Computed values

formula, case, theory, remark, result
gaseous Mo(OMe)3⁺, "singlet, cation of: trimethoxomolybdenum", ωB97X-D3(BJ), a ground state's spin is unsure, zero-point vibrational energy (ZPVE) 3.446 eV
H-terminated Si(111) (one H per surface Si atom), "etch step (*Si)SiH2(OH) + H(g) → *Si• + SiH3(OH)(g) (H• breaking the last Si-Si back bond), simulation cell of 1.15 nm²", RPBE//r2SCAN+rVV10, r2SCAN+rVV10 missed its lab check on barriers; a state may be no true minimum; no saddle was found; semilocal DFT tends to lower or remove radicals' barriers, "effective barrier (largest energy rise from an earlier to a later state along the pathway, including desorption) 0.00 eV"
a-SiO₂ with a surface OH coverage of 4.1 per nm², "reaction O-[C4H12NSi]* + Hf(OiPr)4 → O-Hf(OiPr)3* + [C4H12NSi]OiPr (Hf(OiPr)4 = tetraisopropoxohafnium) at a full inhibitor layer of bis(dimethylamino)dimethylsilane (bound by SiMe2(NMe2)2 + H* → SiC4H12N* + C2H7N; 2.1 per nm²), less one molecule per cell,, A = 1.45 nm² per cell", optB88-vdW//r2SCAN+rVV10, not checked against measurements; an unconfirmed saddle; crowded by its periodic images; one patch of a glass that a learned potential made; the reference layer relaxed to a lower form; the slab has a lower form, activation energy Ea referenced to the adsorbed state 1.72 eV
cubic BAs, point defect Mg_B, r2SCAN, -, number of unpaired electrons (q = 0) 1; number of unpaired electrons (q = -1) 0.0